tetragonal P42/nmc phase of ZrO2 with Sr on 3.12% of the cation sublattice, 1.56% of O sites vacant for charge compensation and a further 3.12% vacant without compensation, unstressed, disorder represented by a single Zr31SrO61 quasirandom cell by r2SCAN+rVV10 => Sr effective coordination number 6.9, mean bond distance of Sr to its bonded neighbours 2.448 Å, Zr effective coordination number 6.4, mean bond distance of Zr to its bonded neighbours 2.152 Å, O effective coordination number 3.3, mean bond distance of O to its bonded neighbours 2.155 Å
orthorhombic antipolar HfO2 (space group No. 61, Pbca) containing strontium on 6.25% of its cation sites and charge-balancing oxygen vacancies on 3.12% of its O sites, on a (001) polar-phase template at +2% epitaxial strain, in its own energetically favored orientation, one Hf30Sr2O62 quasirandom configuration by r2SCAN+rVV10 => Sr effective coordination number 7.3, mean bond distance of Sr to its bonded neighbours 2.543 Å, Hf effective coordination number 6.5, mean bond distance of Hf to its bonded neighbours 2.131 Å, O effective coordination number 3.2, mean bond distance of O to its bonded neighbours 2.132 Å
Be-doped rock-salt SrO (2 Be replacing Sr in 16 formula units), single SQS, zero stress, space group P-1 by r2SCAN+rVV10 (remark: not checked against measurements) => effective coordination number (ECoN) of Sr 5.6, largest strontium shift from the ideal position 0.33 Å, largest oxygen shift from the ideal position 0.64 Å